CuNi(110) slab (C2/m), t_film = 9.6 Å by PBE -> net moment 0.18 μB per atom